Calculated properties

## a-InGaZnO4 model prepared by cooling at 270 K/ps, Zn atom (bonded to 5 O; to 4 O without the defect; 3.71 Å from the defect) at interstitial H (charge +1; as a hydroxyl; nearest metals Ga at 2.5 Å, In at 2.7 Å, Zn at 3.0 Å, In at 3.2 Å and Ga at 3.6 Å)
LAK on r²SCAN geometries results
remark: such values missed their lab check; a learned potential made the glass
⁶⁷Zn quadrupole coupling constant (C_Q): 24.0 MHz